Computed values

formula, space group, functional, formation enthalpy [eV atom⁻¹]
YTiO3, Cc, r2SCAN+U, -3.54
CsK6NaGe4Si4, "Pbca, no. 61", r2SCAN, -0.23